PBEsol run on MgB2C2 in Pnnm, C_B× center, 60-atom cell (remark: doubtful: the moment doesn't fit the electron count, so bands are partly filled on this k-mesh) finished: net magnetic moment of the simulation cell (spin only) = 0.555 Bohr magnetons, largest single-site spin moment (m_max) = 0.072 Bohr magnetons
DD-PBE0 run on Al2TeSe in P3m1, Zn substituting for Al (site 2 of 4), 1 in 16 (remark: doubtful) finished: net magnetic moment of the simulation cell (spin only) = 0.500 Bohr magnetons, largest single-site spin moment (m_max) = 0.041 Bohr magnetons
r²SCAN run on Y2CuCo3Ge4 in P-4m2, neutral B interstitial, 30-atom cell (remark: doubtful) finished: net magnetic moment of the simulation cell (spin only) = 3.712 Bohr magnetons
WC run on Fe6CoNi3 in P4mm, Ag_Fe center (site 1 of 6), 16.7% Ag finished: net magnetic moment of the simulation cell (spin only) = 17.32 Bohr magnetons, largest single-site spin moment (m_max) = 2.816 Bohr magnetons
r2SCAN+rVV10 run on Ga3Al2P2As3 in C2, Fe_Ga center (next to 3 As and 1 P), 1 in 9 finished: net magnetic moment of the simulation cell (spin only) = 5 Bohr magnetons, largest single-site spin moment (m_max) = 3.581 Bohr magnetons
r²SCAN run on Rb2PbZnF6 in Fm-3m, O substituting for F, 1 in 24 finished: net magnetic moment of the simulation cell (spin only) = 1 Bohr magnetons, largest single-site spin moment (m_max) = 0.325 Bohr magnetons
TASK run on KGeVCl6 in P312, Cl_i× center, 27-atom cell finished: net magnetic moment of the simulation cell (spin only) = 5 Bohr magnetons, largest single-site spin moment (m_max) = 1.938 Bohr magnetons
r2SCAN+rVV10 run on InGaSeTe in P6_3mc, Zn_In center, 1 in 8 (remark: doubtful: the moment doesn't fit the electron count, so bands are partly filled on this k-mesh) finished: net magnetic moment of the simulation cell (spin only) = 0.556 Bohr magnetons, largest single-site spin moment (m_max) = 0.034 Bohr magnetons
WC run on K2NaI3 in Immm, V_Na× center, 30-atom cell (remark: doubtful) finished: net magnetic moment of the simulation cell (spin only) = 0.387 Bohr magnetons, largest single-site spin moment (m_max) = 0.063 Bohr magnetons
r2SCAN+rVV10 run on LiFeSn2O6 in C2/c, Cd substituting for Fe, 1 in 4 (remark: not the ground state) finished: net magnetic moment of the simulation cell (spin only) = 14 Bohr magnetons, largest single-site spin moment (m_max) = 3.945 Bohr magnetons
PBEsol run on tetragonal SrMoO4, Sc_Mo center, 1 in 4 (remark: doubtful: it relaxed to a cell whose proportions differ from the given one's by over 8%) finished: net magnetic moment of the simulation cell (spin only) = 3 Bohr magnetons, largest single-site spin moment (m_max) = 0.502 Bohr magnetons
AM05+U run on InGaZnO4 in R3m, Au substituting for Zn, 1 in 4 finished: net magnetic moment of the simulation cell (spin only) = 0.967 Bohr magnetons, largest single-site spin moment (m_max) = 0.448 Bohr magnetons
optPBE-vdW run on H4MnAs3NS6 in R3, P substituting for N, 1 in 4 finished: net magnetic moment of the simulation cell (spin only) = 20 Bohr magnetons, largest single-site spin moment (m_max) = 4.260 Bohr magnetons
mTASK run on PNO in P3_2, C_N center, 16.7% C finished: net magnetic moment of the simulation cell (spin only) = 0.995 Bohr magnetons, largest single-site spin moment (m_max) = 0.419 Bohr magnetons
PBEsol run on thortveitite-type Lu2Si2O7, Ta_Lu center, 25% Ta finished: net magnetic moment of the simulation cell (spin only) = 2 Bohr magnetons, largest single-site spin moment (m_max) = 0.939 Bohr magnetons
r²SCAN run on KNaRu2O6 in C2/c, Ba_K center, 1 in 4 (remark: not the ground state; doubtful: two programs disagree under PBEsol) finished: net magnetic moment of the simulation cell (spin only) = 7 Bohr magnetons
HSE06 run on Cd2HgS3 in Cm, Cu_Cd center (site 4 of 4), 1 in 12 (remark: doubtful) finished: net magnetic moment of the simulation cell (spin only) = 1 Bohr magnetons
TASK run on AsNbO4 in P2_1, As_i× center, 24-atom cell finished: net magnetic moment of the simulation cell (spin only) = 1 Bohr magnetons, largest single-site spin moment (m_max) = 0.415 Bohr magnetons
rev-vdW-DF2 run on Zr2TiVS8 in P-3m1, As substituting for S (site 1 of 4), 1 in 24 (remark: doubtful: the moment doesn't fit the electron count, so bands are partly filled on this k-mesh) finished: net magnetic moment of the simulation cell (spin only) = 3.124 Bohr magnetons, largest single-site spin moment (m_max) = 1.123 Bohr magnetons
r²SCAN run on Zr3GeO8 in I-42m, Be_Ge center, 1 in 4 finished: net magnetic moment of the simulation cell (spin only) = 2 Bohr magnetons, largest single-site spin moment (m_max) = 0.428 Bohr magnetons
r²SCAN run on Y3Ag4InS8 in C2/m, Hg_Ag center (site 1 of 3), 1 in 8 (remark: doubtful: the moment doesn't fit the electron count, so bands are partly filled on this k-mesh) finished: net magnetic moment of the simulation cell (spin only) = 0.556 Bohr magnetons, largest single-site spin moment (m_max) = 0.097 Bohr magnetons
r2SCAN+rVV10 run on B20 RuGe in P213, Mn substituting for Ru, 1 in 16 finished: net magnetic moment of the simulation cell (spin only) = 5 Bohr magnetons, largest single-site spin moment (m_max) = 3.761 Bohr magnetons
r²SCAN run on Mg2CdZnTe4 in I-42m, V_Zn× center, 32-atom cell (remark: doubtful) finished: net magnetic moment of the simulation cell (spin only) = 0.476 Bohr magnetons, largest single-site spin moment (m_max) = 0.100 Bohr magnetons
mBJ run on ordered AlP0.5As0.5 in P-4m2, V_As× center, 32-atom cell finished: net magnetic moment of the simulation cell (spin only) = 1 Bohr magnetons, largest single-site spin moment (m_max) = 0.035 Bohr magnetons